First-principles data

ScAlTeO6 (space group P-31c, No. 163) was studied in DFT (r2SCAN), where its strongest infrared line equals 541 cm-1, its strongest infrared line's intensity equals 2406 km/mol, its total infrared intensity equals 8044 km/mol and its highest polar longitudinal frequency equals 799 cm-1.
Within r2SCAN+U, ZnFeSnF6 (space group C2) (remark: without LO-TO splitting) is found to have a highest zone-center phonon of 432 cm⁻¹.
Nd2TeS2 (space group P-3m1, No. 164) was studied in r2SCAN+rVV10, where its isochoric specific heat at 298 K equals 0.245 J/(g K).
Within DFT (r2SCAN), CuGaSeS (space group Cc, No. 9) is found to have an isochoric specific heat at 298 K of 0.377 J/(g K).
Within DFT (r2SCAN), CsCl-type RhIn (space group Pm-3m) (remark: without LO-TO splitting) is found to have a highest zone-center phonon of 175 cm⁻¹.
Within DFT (r2SCAN), potassium dibromotetranitroplatinate(IV) (space group P21/c, No. 14) is found to have a rms displacement along one axis at 298 K (K) of 0.155 Å, a rms displacement along one axis at 298 K (Pt) of 0.109 Å, a rms displacement along one axis at 298 K (N) of 0.133 Å, a rms displacement along one axis at 298 K (Br) of 0.141 Å and a rms displacement along one axis at 298 K (O) of 0.172 Å.
Within HSE06 with spin–orbit coupling, electrons in the conduction band of TlAlSe2 (space group I4/mcm, No. 140) is found to have a highest power factor over relaxation time (300 K) of 2.6 ×10¹⁰ W/(m K² s), a highest power factor over relaxation time (600 K) of 9.7 ×10¹⁰ W/(m K² s) and a highest power factor over relaxation time (900 K) of 20 ×10¹⁰ W/(m K² s).
SrCuCrS3 (space group P21/m, No. 11) (for T = 600 K) was studied in DFT (r2SCAN), where its lattice thermal conductivity within one 100 nm grain (a) equals 0.79 W/(m K), its lattice thermal conductivity within one 100 nm grain (b) equals 1.8 W/(m K) and its lattice thermal conductivity within one 100 nm grain (c) equals 0.99 W/(m K).